First-principles data

formula, space group, case, functional, electronic density of states near the Fermi level (within about 0.2 eV) [states/eV per atom]
(110)-oriented NbPd surface, "P4/mmm, tetragonal", 5.9 Å film, TASK, 0.746